First-principles data

Within LAK, rock salt niobium carbide (r2SCAN lattice parameters and atomic positions) is found to have an average Fermi velocity of 8.73 ×10⁵ m/s.
AlB2-type MgB2 [P6/mmm] (r2SCAN structure) was studied in r²SCAN, where its average Fermi velocity equals 9.58 ×10⁵ m/s.
A15 triniobium aluminide (r2SCAN lattice parameters and atomic positions) was studied in PBEsol (remark: the lattice has imaginary phonons at 295 K in one or more functionals), where its average Fermi velocity equals 2.89 ×10⁵ m/s.
Within r²SCAN+SOC, 1T'-molybdenum ditelluride (r²SCAN geometry, b < a < c setting) (remark: without dispersion, so weakly bound layers or chains may lie too far apart; its Fermi surface is small, so slight doping could change this greatly) is found to have an average Fermi velocity of 2.27 ×10⁵ m/s.
Within HSE06, Mo6InS8 Chevrel phase (r2SCAN lattice parameters and atomic positions) is found to have an average Fermi velocity of 2.29 ×10⁵ m/s.
Bi3Ba [Pm-3m, no. 221] (r2SCAN lattice parameters and atomic positions) was studied in HSE06 (remark: without dispersion, so weakly bound layers or chains may lie too far apart; the lattice has imaginary phonons at 295 K in one or more functionals), where its average Fermi velocity equals 11.3 ×10⁵ m/s.
CaPdSn2 [Cmcm] (r2SCAN structure, axes a < c < b) was studied in r²SCAN, where its average Fermi velocity equals 8.30 ×10⁵ m/s.
hcp magnesium [P6_3/mmc, no. 194] (r2SCAN lattice parameters and atomic positions) was studied in r²SCAN, where its average Fermi velocity equals 11.6 ×10⁵ m/s.
Within r²SCAN, CrP2 [C2/m] (r2SCAN structure, axes b < c < a) is found to have an average Fermi velocity of 3.59 ×10⁵ m/s.
CoScB4 [Pbam, no. 55] (r2SCAN cell and atomic positions, with b > a > c) was studied in r²SCAN, where its average Fermi velocity equals 3.11 ×10⁵ m/s.
CoWP [Pnma, no. 62] (r²SCAN geometry, b < a < c setting) was studied in PBEsol, where its average Fermi velocity equals 2.95 ×10⁵ m/s.
Within r²SCAN, Pd2BaSb2 [I4/mmm, no. 139] (r2SCAN lattice parameters and atomic positions) (remark: without dispersion, so weakly bound layers or chains may lie too far apart) is found to have an average Fermi velocity of 7.74 ×10⁵ m/s.